DFT results

Cu2ZnSiSe2Te2 [Fmm2] was studied in BEEF-vdW, where its volume equals 25.2 Å³/atom.
Within DFT (PBEsol), a thin (001)-oriented layer of Pt3AgCu8 (approximately 13 Å thick, {111} in cubic notation, with cobalt replacing the outermost copper) (remark: doubtful: the cells may differ in a second way, such as a distortion that only some of them made, so their differences needn't come from the stated change) is found to have a density of states within about 0.2 eV of the Fermi level of 0.784 states/eV per atom.
Within HSE06 hybrid DFT, a (001) slab of NiBi2O6 [P4_2/mnm] (9.8-Å-thick slab) is found to have a density of states within about 0.2 eV of the Fermi level of 0.112 states/eV per atom and a largest spin moment on one atom of 0.826 μB.
Y incorporated on the La sublattice in La2Ni9Si [Cmmm] (substituted fraction x = 1/6) was studied in DFT (PBEsol), where its substitution energy equals -0.38 eV.
A 2D form of In2Sb4Se4Te5 [Cm] (2-layer slab) was studied in HSEsol, where its electron affinity equals 4.88 eV.
Within MACE-MPA-0 (machine-learned potential), neutral interstitial vanadium in TlMnVBr6 [P312] (relative to the pure elements, supercell of 27 atoms) is found to have a formation energy of 1.20 eV.
Within r²SCAN+D3(BJ)-ATM, a (001) slab of Ti3SiC [Pnma] (5.9-Å-thick slab) is found to have a work function of 4.06 eV.
A neutral Al antisite on the Co site in Ti2Mn2Co2GaAl [P-4m2] (relative to the pure elements, supercell of 32 atoms) was studied in DFT (PBEsol), where its formation energy equals 0.92 eV.
Within HSE06 hybrid DFT, a (101) slab of Ca3Ga2O6 [I4/mmm] (3.7-Å-thick slab) is found to have a theoretical band gap of 3.71 eV.
Within HISS, a (11-20) slab of Ag5Al3 [R3m] (5.8-Å-thick slab) (remark: doubtful: it includes the strain energy of another functional's geometry) is found to have a surface energy of 0.92 J/m2.
A (11-20) slab of Sc2InS [R3m] (7.0-Å-thick slab) was studied in vdW-DF3-opt2, where its work function equals 3.37 eV.
Within r2SCAN meta-GGA, Sn incorporated on the Cd sublattice in stannite Cu2CdGeSe4 (substituted fraction x = 1/4) is found to have a theoretical gap between filled and empty levels of 0.000 eV.
Ga2AsSb [Pmn21] was studied in HSE06 hybrid DFT, where its volume equals 25.8 Å³/atom.
Li3LaNb4O12 [Im-3] was studied in HSE06 hybrid DFT, where its density of states within about 0.4 eV of the Fermi level equals 0.158 states/eV per atom.
Ba5SrLu4O10Te2 [I4mm] was studied in HSE06 hybrid DFT, where its volume equals 20.2 Å³/atom.
Nb2PtPd9 [P4/mmm] was studied in HSEsol, where its density of states within about 0.4 eV of the Fermi level equals 0.304 states/eV per atom.
A (110) slab of MgZrIrAl [F-43m] (4.5-Å-thick slab) was studied in HSE06 hybrid DFT, where its ionization energy equals 3.97 eV.
Within DFT (PBEsol), Hf3Ir2PdZnIn2 [Amm2] is found to have a density of states within about 0.4 eV of the Fermi level of 0.483 states/eV per atom.
Within r²SCAN+rVV10, a 2D form of TeSe2 [C2/m] (4-layer slab) is found to have a theoretical band gap of 0.71 eV.
Within MGGAC, the (11-20) surface of NbRuGe [P-6m2] (10.6 Å film) is found to have a density of states within about 0.2 eV of the Fermi level of 0.715 states/eV per atom.
The (100) surface of Ca2CuFeO3S [P4/nmm] (9.4 Å film) was studied in r2SCAN meta-GGA, where its density of states within about 0.2 eV of the Fermi level equals 0.126 states/eV per atom, its spin polarisation near the Fermi level equals -50.82 % and its largest spin moment on one atom equals 3.748 μB.
Within DFT (PBEsol), Sc incorporated on the Zr sublattice in Zr2Zn3Al3 [Pmmm] (substituted fraction x = 1/8) is found to have a density of states within about 0.4 eV of the Fermi level of 0.297 states/eV per atom.
Within SCAN+rVV10, neutral interstitial Hf in Hf3ZrO8 [P-42m] (relative to the pure elements, supercell of 24 atoms) (remark: doubtful: it includes the strain energy of another functional's geometry) is found to have a formation energy of 4.49 eV.
The (100) surface of HfIrGe [Pnma] (6.5 Å film) was studied in DFT (PBEsol), where its work function equals 3.29 eV.